{"formula": "Bi3InLa", "sg": "P2_1/m, monoclinic", "xc": "r2SCAN+rVV10", "imaginary dielectric function ε2 (interband only) at 3 eV": 17, "imaginary dielectric function ε2 (interband only) at 5 eV": 5.2}
{"formula": "Sc5IrAu4", "sg": "P4/mmm", "xc": "r2SCAN", "imaginary dielectric function ε2 (interband only) at 3 eV": 6.7, "imaginary dielectric function ε2 (interband only) at 5 eV": 9.1}
{"formula": "ordered Ba0.5Sr0.5Mg", "sg": "P4/mmm, tetragonal", "xc": "r2SCAN", "imaginary dielectric function ε2 (interband only) at 3 eV": 6.3, "imaginary dielectric function ε2 (interband only) at 5 eV": 1.9}
{"formula": "GaZn7", "sg": "I4/mmm, tetragonal", "xc": "r2SCAN", "imaginary dielectric function ε2 (interband only) at 3 eV": 10, "imaginary dielectric function ε2 (interband only) at 5 eV": 1.6}
{"formula": "Zn9Sc2Ca", "sg": "R-3m, rhombohedral", "xc": "r2SCAN", "imaginary dielectric function ε2 (interband only) at 3 eV": 13, "imaginary dielectric function ε2 (interband only) at 5 eV": 7.6}
{"formula": "ordered Ga0.5Al0.5Bi", "sg": "R3m, rhombohedral", "xc": "r2SCAN+rVV10", "imaginary dielectric function ε2 (interband only) at 3 eV": 14, "imaginary dielectric function ε2 (interband only) at 5 eV": 11}
{"formula": "Fe2CoAl", "sg": "Immm", "xc": "r2SCAN", "imaginary dielectric function ε2 (interband only) at 0.5 eV": 37, "imaginary dielectric function ε2 (interband only) at 0.75 eV": 26, "imaginary dielectric function ε2 (interband only) at 1 eV": 22, "imaginary dielectric function ε2 (interband only) at 1.25 eV": 17, "imaginary dielectric function ε2 (interband only) at 1.5 eV": 15, "imaginary dielectric function ε2 (interband only) at 2 eV": 16}
{"formula": "SnGaLa4O", "sg": "Cmcm, orthorhombic", "xc": "r2SCAN", "imaginary dielectric function ε2 (interband only) at 0.5 eV": 25, "imaginary dielectric function ε2 (interband only) at 0.75 eV": 31, "imaginary dielectric function ε2 (interband only) at 1 eV": 29, "imaginary dielectric function ε2 (interband only) at 1.25 eV": 25, "imaginary dielectric function ε2 (interband only) at 1.5 eV": 19, "imaginary dielectric function ε2 (interband only) at 2 eV": 16}
{"formula": "Zn6AuPd5", "sg": "Cmmm, orthorhombic", "xc": "r2SCAN", "imaginary dielectric function ε2 (interband only) at 3 eV": 8.2, "imaginary dielectric function ε2 (interband only) at 5 eV": 6.7}
{"formula": "Cu3NiLa4", "sg": "Pm, monoclinic", "xc": "r2SCAN", "imaginary dielectric function ε2 (interband only) at 0.5 eV": 49, "imaginary dielectric function ε2 (interband only) at 0.75 eV": 52, "imaginary dielectric function ε2 (interband only) at 1 eV": 50, "imaginary dielectric function ε2 (interband only) at 1.25 eV": 41, "imaginary dielectric function ε2 (interband only) at 1.5 eV": 31, "imaginary dielectric function ε2 (interband only) at 2 eV": 17}
{"formula": "Sm5Ge3C", "sg": "P63/mcm", "xc": "r2SCAN", "imaginary dielectric function ε2 (interband only) at 3 eV": 10, "imaginary dielectric function ε2 (interband only) at 5 eV": 11}
{"formula": "AlPt5Fe4", "sg": "P4/mmm, tetragonal", "xc": "r2SCAN", "imaginary dielectric function ε2 (interband only) at 3 eV": 16, "imaginary dielectric function ε2 (interband only) at 5 eV": 7.2}
{"formula": "ZnPtPdSr2", "sg": "Imm2, orthorhombic", "xc": "r2SCAN", "imaginary dielectric function ε2 (interband only) at 0.5 eV": 23, "imaginary dielectric function ε2 (interband only) at 0.75 eV": 26, "imaginary dielectric function ε2 (interband only) at 1 eV": 24, "imaginary dielectric function ε2 (interband only) at 1.25 eV": 17, "imaginary dielectric function ε2 (interband only) at 1.5 eV": 14, "imaginary dielectric function ε2 (interband only) at 2 eV": 9.2}
{"formula": "Nb4CAs2", "sg": "Pbam, orthorhombic", "xc": "r2SCAN", "imaginary dielectric function ε2 (interband only) at 3 eV": 14, "imaginary dielectric function ε2 (interband only) at 5 eV": 13}
{"formula": "WZr2B6", "sg": "P6/mmm, hexagonal", "xc": "r2SCAN", "imaginary dielectric function ε2 (interband only) at 0.5 eV": 56, "imaginary dielectric function ε2 (interband only) at 0.75 eV": 35, "imaginary dielectric function ε2 (interband only) at 1 eV": 29, "imaginary dielectric function ε2 (interband only) at 1.25 eV": 26, "imaginary dielectric function ε2 (interband only) at 1.5 eV": 18, "imaginary dielectric function ε2 (interband only) at 2 eV": 13}
{"formula": "Bi2GaPd3", "sg": "Cmc2_1, orthorhombic", "xc": "r2SCAN", "imaginary dielectric function ε2 (interband only) at 0.5 eV": 97, "imaginary dielectric function ε2 (interband only) at 0.75 eV": 82, "imaginary dielectric function ε2 (interband only) at 1 eV": 68, "imaginary dielectric function ε2 (interband only) at 1.25 eV": 46, "imaginary dielectric function ε2 (interband only) at 1.5 eV": 32, "imaginary dielectric function ε2 (interband only) at 2 eV": 20}